Crystal  Space group  Method  Result
AlSi₂Te  P-3m1, No. 164  r2SCAN+D4  K_0 37 GPa
ScIr3Sn2  P6/mmm  r²SCAN  ΔE_f -0.44 eV/atom
ZnAlAsS(01-18) slab  R3m, No. 160  r2SCAN+rVV10  specific surface energy 0.84 J m-2
LiGdGe₃₀Te₂₄Se₈  Cm, No. 8  r2SCAN+rVV10  rigidity modulus 25 GPa; Young's modulus 62 GPa